At the LAK on r2SCAN geometries level, an O atom (bonded to 2 In and 1 Zn; to 3 In and 1 Zn without the defect; 2.75 Å from the defect) at an O vacancy holding one H (charge -1; as H on metal; the missing O was bonded to 1 In, 1 Ga and 2 Zn; nearest metals Ga at 2.0 Å, In at 2.1 Å, Zn at 2.3 Å, Zn at 2.4 Å and In at 3.6 Å) in amorphous InGaZnO4 (remark: such values missed their lab check; a learned potential made the glass; it may ionize in a larger cell; metals trap two of the electrons, and in HSE06 such forms are almost never as stable as charge +1; the sign means little, as η is near 1) shows a quadrupole coupling C_Q of ¹⁷O of 1.72 MHz.